Simulation summary

* Al at the Σ9 (221)[1-10] symmetric tilt grain boundary in fcc Rh, substituting on the most open Rh site, one solute atom per 0.87 nm²: r2SCAN meta-GGA (remark: this method missed its lab check) solute binding energy relative to a substitutional site in bulk Rh, negative if bound 0.07 eV